First-principles data

MACE-MPA-0 (machine-learned potential) gives FePd3B4 [Cm] an E_form of 0.0 eV/atom.